Simulation summary

U₂In₃Sn₃ [Pmmm, orthorhombic] / r2SCAN / free-carrier plasma frequency 4.90 eV / Fermi velocity vF (rms) 6.44 ×10⁵ m/s / figure of merit ρ0λ 14.5 ×10⁻¹⁶ Ω m² / lowest plasma frequency ωp 4.69 eV / maximum plasma energy ħω_p 5.00 eV / ρ0λ along the best axis 13.7 ×10⁻¹⁶ Ω m²
MnFe₄IrSi₂ [P4̄m2, tetragonal] / r2SCAN / free-carrier plasma frequency 4.81 eV / Fermi velocity vF (rms) 4.79 ×10⁵ m/s / figure of merit ρ0λ 11.7 ×10⁻¹⁶ Ω m² / lowest plasma frequency ωp 4.21 eV / maximum plasma energy ħω_p 5.09 eV / ρ0λ along the best axis 10.3 ×10⁻¹⁶ Ω m²